{"formula": "Sn₄PdCa", "sg": "Cmmm, orthorhombic", "xc": "r²SCAN", "electrons per atom (filled shells, Pd 4d)": 9.3, "band centre from the Fermi level (filled shells, Pd 4d) [eV]": -3.75, "electrons per atom (filled shells, Sn 5s)": 1.6, "band centre from the Fermi level (filled shells, Sn 5s) [eV]": -7.06, "electrons per atom (filled shells, Sn 5p)": 2.7, "band centre from the Fermi level (filled shells, Sn 5p) [eV]": -2.78}
{"formula": "ZrFr₂Se₃", "sg": "Cmcm, orthorhombic", "xc": "r2SCAN+rVV10", "mean Bader charge (Fr) [e]": 0.80, "mean Bader charge (Zr) [e]": 1.97, "mean Bader charge (Se) [e]": -1.19}
{"formula": "CuLa₂N₂F₂", "sg": "I4/mmm, tetragonal", "xc": "r²SCAN", "bulk modulus [GPa]": 127}
{"formula": "Pd₂IrMg₃La₃", "sg": "P6̄2m, hexagonal", "xc": "r²SCAN", "resistivity times mean free path along worst axis [×10⁻¹⁶ Ω m²]": 25.9}